Simulation summary

rev-vdW-DF2 predicts that the band of the C-H stretch of CH bonded to two C and Ru (5 modes per cell) at the reacting site after the step O-H* + RuCpEt(CO)2 → O-Ru(C5H5)(CO)2* + C2H6 on α-cristobalite SiO2(101) with 4.9 single silanols per nm² (1.6 nm² cell) (remark: not checked against measurements; the product may have lower forms) has an absolute IR intensity A per cell (E-field perpendicular to the surface) of 6.9 km/mol.